Simulation summary

With HSE06 ΔSCF on r²SCAN+rVV10 geometries, we obtain for a C atom (in C4H12HfN2; bonded to 3 H and N; C-N 1.47 Å; one of 3 alike) of the adsorbed product of the step Hf(NMe2)3* → Hf(NMe2)2* + NMe2* (earlier: Hf(NMe2)4 dissociates at its bond to NMe2) on adsorbate-free wurtzite-type ZnO(101̄0) (adsorbed at an areal density of 0.75/nm²) (remark: its lab check passed, but had no case like this; the product may have lower forms) a binding energy Eb of the carbon 1s level with respect to the vacuum level of the surface without adsorbates (calibrated to one measured line) of 290.70 eV.

Calculations on a C atom (bonded to 3 C and Ru; one of 2 alike) of gaseous tricarbonyl(2,3-dimethylbutadiene)ruthenium (Ru(dmbd)(CO)3) (isolated molecule) with HSE06 ΔSCF on r²SCAN+rVV10 geometries (remark: its lab check passed, but lacked some of these elements) yield a C 1s binding energy (referenced to the vacuum level, calibrated to one measured line) of 291.07 eV and a C 1s chemical shift referenced to the carbon atom bonded to 4 H in the free CH₄ molecule of 0.23 eV.

With HSE06 ΔSCF on r²SCAN+rVV10 geometries, we obtain for a C atom (bonded to H, 2 C and Hf; one of 5 alike) of intact adsorbed HfCp(NMe2)3 on a-HfO₂ functionalized with OH at 6.7 groups/nm² (adsorbed at an areal density of 0.84/nm²) (remark: its lab check passed, but had no case like this; one small patch, and a learned potential made the glass; at best metastable, as a reacted form is lower; a bond of the surface opens) a binding energy Eb of the carbon 1s level with respect to the vacuum level of the surface without adsorbates (calibrated to one measured line) of 289.40 eV.

Calculations on a C atom (bonded to O and 2 C; one of 4 alike) of gaseous bis(acetylacetonato)palladium (Pd(acac)2) (isolated molecular species) with r²SCAN ΔSCF on r²SCAN+rVV10 geometries (remark: its lab check passed, but lacked some of these elements) yield a C 1s binding energy (referenced to the vacuum level, calibrated to one measured line) of 292.04 eV, a C 1s chemical shift referenced to the carbon atom bonded to 4 H in the free CH₄ molecule of 1.20 eV, an initial-state contribution to the carbon 1s chemical shift from carbon with 4 bonded hydrogen neighbours in CH₄ vapour of 2.88 eV and a final-state term of ΔBE(C 1s) vs. gas-phase CH₄ (reference C bonded to 4 H) of -1.68 eV.

With r²SCAN ΔSCF on r²SCAN+rVV10 geometries, we obtain for a C atom (in C10H31N5Ta; bonded to 3 H and N; one of 10 alike) of reacted Ta(NMe2)5 (turned into C10H31N5Ta (with H from the slab, on O)) on a-Al₂O₃ functionalized with OH at 7.2 groups/nm² (adsorbed at an areal density of 0.45/nm²) (remark: its lab check passed, but had no case like this; one small patch, and a learned potential made the glass; the surface is metastable, as it has a lower form; other products may be lower) a binding energy Eb of the carbon 1s level with respect to the vacuum level of the surface without adsorbates (calibrated to one measured line) of 290.64 eV.

Calculations on a C atom (bonded to H, 2 C and Pt) of intact adsorbed Pt(MeCp)Me3 on bare TiN(100) (coverage 0.86 per nm²) with PBEsol ΔSCF on r²SCAN+rVV10 geometries (remark: its lab check passed, but had no case like this; partly dissociated, with a bond stretched by over 18%) yield an EB(C 1s) (EF = 0, calibrated to one experimental line) of 284.42 eV.

With HSE06 ΔSCF on r²SCAN+rVV10 geometries, we obtain for a C atom (in C11H24HfN3; bonded to H, 2 C and Hf; one of 5 alike) of reacted HfCp(NMe2)3 (turned into C11H24HfN3 (with H from the slab, on O)) on hydroxylated m-ZrO₂(1̄11) at a bridging OH coverage of 4.5 nm⁻² (adsorbed at an areal density of 0.75/nm²) (remark: its lab check passed, but had no case like this; other products may be lower) a binding energy Eb of the carbon 1s level with respect to the vacuum level of the surface without adsorbates (calibrated to one measured line) of 289.87 eV.

With r²SCAN ΔSCF on r²SCAN+rVV10 geometries, we obtain for a C atom (in C7H6O; bonded to H, O and C, and to Si of the surface) of reacted benzaldehyde (inserted into a surface Si-Si bond) on Cl/Si(100)-(2×1) (1 ML, one Cl per dimer atom) (adsorbed at an areal density of 0.85/nm²) (remark: its lab check passed, but had no case like this; other products may be lower) a binding energy Eb of the carbon 1s level with respect to the vacuum level of the surface without adsorbates (calibrated to one measured line) of 290.98 eV.